Calculated properties

According to HSE06, a (101) slab of Ti6CBi2 in I4/mmm (t_film = 14.5 Å) (remark: doubtful: the average over energy may be far from the value at the Fermi level itself, and can even change the other way) has a density of states N(E) averaged over approximately EF ± 0.2 eV of 0.498 states/eV per atom.